Formula & Space group & Case & Functional & Remark & Result \\
\hline
MoSi2-type Au2Al & I4/mmm & +1% biaxial strain in the (001) plane, other dimensions held & HSE12 & without LO-TO splitting & highest-frequency Γ mode without LO–TO splitting 180 cm⁻¹ \\
cubic InCuPdTi & F-43m & - & PBEsol & - & mean atomic volume 15 Å3/atom \\
CoCu8 & I4/mmm & - & r2SCAN+rVV10 & - & density of states within about 0.2 eV of the Fermi energy 0.325 states/eV per atom; near-EF spin polarization -9.95 %; highest spin moment of any atom 1.837 μ_B \\
MgZnHg2S4 & I-42m & on the lattice of MgCdHg2S4 & PET-OMAD-S (machine-learned potential) & - & lowest zone-center optical phonon frequency (negative if imaginary) 34.50 cm⁻¹ \\